First-principles data

crystal, symmetry, system, functional, result
Ca2CuGe2, C2/m, +0.5% uniaxial strain along [100], DFT (r2SCAN), longest distance from Ge to its first shell of neighbours 3.254 Å; mean transverse strain -0.101 %
ordered Sn0.5Ge0.5O, Pc, (010) plane strained biaxially by +1%, r2SCAN+rVV10, longest distance from Ge to its first shell of neighbours 1.938 Å; strain normal to the (010) plane -0.657 %